Simulation summary

Crystal  Space group  Case  Functional  Result
lead zirconate titanate 50/50  P4/mcc, no. 124  -  LDA+U  conduction-band effective mass 0.29 m0
ThSbSe  P4/nmm, no. 129  -  AM05  calculated energy band gap 0.00 eV
Al5P3As2  R3m, no. 160  using the Ga5P3As2 cell parameters  PBE  calculated energy band gap 1.31 eV
TiCo6Ge3Si3  P6mm  -  PBE  net magnetization 0.00 μ_B/atom